First-principles data

Task: estimate the r2SCAN result for a (010)-oriented surface of cadmium zinc oxide CdZn3O4 (space group Pmn2_1, no. 31).
Answer: E_vac − E_VBM 5.58 eV

Q: What does a fit to the RPA's screening (on r2SCAN's bands) give for Ca3Mg3TlIn2Si3SbAs2 (space group P31m, no. 157)?
A: The screening parameter μ is 1.16 Å⁻¹.

Q: What does r2SCAN give for NiPt3 intermetallic (space group P-3m1, no. 164)?
A: The bulk modulus K is 242 GPa.

Task: estimate the r2SCAN result for H in an interstitial position (H_i) in Ce6Pd16Al7 intermetallic (space group Fm-3m, no. 225).
Answer: binding energy E_b of one inserted H atom 1.25 eV, change in cell volume induced by one extra hydrogen atom 2.6 Å³ and change in total magnetic moment of the cell on adding one H atom 0.00 μ_B